DFT results

HSE06 gives wurtzite AlN with Sc on 33.3% of the cation sites, with the dopants filling whole columns along c (stress-free, Al32Sc16N48 cell) a clamped static relative permittivity perpendicular to the c axis of 9.28 and a clamped static relative permittivity along the c axis of 12.42. r2SCAN gives an O atom (bonded to 1 In, 2 Ga and 1 Zn; 2.84 Å from the defect) at an O vacancy holding one H (charge +1; as H on metal; the missing O was bonded to 2 In and 1 Ga; nearest metals Ga at 1.9 Å, In at 2.1 Å, In at 2.5 Å, Ga at 3.5 Å and In at 3.5 Å) in InGaZnO4 (amorphous, quench rate = 270 K/ps) (remark: not checked against measurements; a learned potential made the glass; without the cell's charged background, about 0.2 eV higher per unit of positive charge; with the core hole its sign may differ) an O 1s binding energy shift without final-state effects, relative to the O average in the defect-free film of 0.60 eV and a defect-induced initial-state shift in the O 1s binding energy of the same atom of 0.02 eV.